MACE-MPA-0 (machine-learned potential) predicts that Cu2LuLaO5 (Cm) (+2.4% axial strain in the [010] direction) has a strain energy of 3.764 meV per atom and a stress along the uniaxial loading direction (positive for tension) of 3.805 GPa.

CHGNet 0.3.0 (machine-learned potential) predicts that SmKO2 (R-3m) (+2.25% axial strain in the [11-20] direction) has a strain energy of 3.690 meV per atom and a stress along the uniaxial loading direction (positive for tension) of 2.894 GPa.

EAM (force field) predicts that TaTi5 (P-62m) (+1.2% axial strain in the [0001] direction) has a strain energy of 1.287 meV per atom and a stress along the uniaxial loading direction (positive for tension) of 2.016 GPa.

DFT (r2SCAN) gives Tl6Co5Mn (Cmmm) (under biaxial strain of -1% in the (001) plane) (remark: doubtful) a strain energy of 1.021 meV per atom and an average in-plane stress (tensile positive) of -0.894 GPa.

MACE-MPA-0 (machine-learned potential) predicts that Al6GaNAs6 (Cm) (+2.4% axial strain in the [100] direction) has a strain energy of 2.067 meV per atom and a stress along the uniaxial loading direction (positive for tension) of 1.332 GPa.

PET-MAD-S 1.6 (machine-learned potential) predicts that Al2In3N2P3 (R3m) (-3% biaxial strain parallel to (0001), zero out-of-plane strain) has a strain energy of 25.60 meV per atom and an average in-plane stress (tensile positive) of -7.535 GPa.

GFN1-xTB (tight binding) predicts that wurtzite InN (P63mc) (+1.5% biaxial strain in the (0001) plane) has a strain energy of 3.188 meV per atom and an average in-plane stress (tensile positive) of 1.935 GPa.

PET-OMAD-S (machine-learned potential) predicts that Ga2CaSe2Te2 (Cccm) (+3.6% biaxial strain parallel to (001), zero out-of-plane strain) has a strain energy of 17.38 meV per atom and an average in-plane stress (tensile positive) of 2.583 GPa.